DFT results

[r2SCAN+rVV10] bare θ-TaN(0001), ending in Ta, surface Ta atom (bonded to 3 N, and to 2 C and O of the adsorbate; level with the adsorbate-free surface's top heavy atom; one of 2 alike) beside reacted hexafluoroacetylacetone (enol) (split into C5HF6O2 (on Ta) and H (on Ta)), adsorption density 1.12 nm⁻² (remark: the surface is metastable, as it has a lower form; other products may be lower): shortest bond length Ta-N = 2.22 Å, longest bond length Ta-N = 2.26 Å, shortest bond length Ta-C (to the adsorbate) = 2.13 Å, longest bond length Ta-C (to the adsorbate) = 2.46 Å, bond length Ta-O (to the adsorbate) = 2.25 Å